DFT results

According to HSE06 ΔSCF on r2SCAN+rVV10 geometries, a C atom (bonded to H, O and 2 C) of intact adsorbed iPrOH on dried non-crystalline SiO2 with strained, surface-exposed Si and free OH at an areal density of 1.4 nm⁻² (adsorbed at an areal density of 0.69/nm²) (remark: its lab check passed, but had no case like this; one small patch, and a learned potential made the glass; the surface is metastable, as it has a lower form; at best metastable, as a reacted form is lower) has a C 1s core ionization energy (relative to the vacuum level of the surface with no adsorbate, calibrated using one experimental peak) of 293.75 eV.